MnCoCuF₆ (Pc) | r2SCAN+U (remark: the magnetic order is undecided) | magnetic moment: 0.00 μB per atom
AcPrN₂ (Pna2₁) | DFT-r2SCAN (remark: 4f moments left out) | magnetic moment: 0.00 μB per atom
TaTl₄S₄I (P6₃) | r2SCAN+rVV10 | magnetic moment: 0.00 μB per atom
sulvanite-type copper tantalum sulfide | r2SCAN+rVV10 | magnetic moment: 0.00 μB per atom
Cu2AlBS4 (Pc) | DFT-r2SCAN | magnetic moment: 0.00 μB per atom
Pb₇Te₂Cl₁₀ (Pm) | DFT-PBE | magnetic moment: 0.00 μB per atom
TiCuLaBa₂O₇ (I4mm) | DFT-r2SCAN | magnetic moment: 0.00 μB per atom
MoNbSr₂O₆ (P2₁/c) | r2SCAN+rVV10 | magnetic moment: 0.00 μB per atom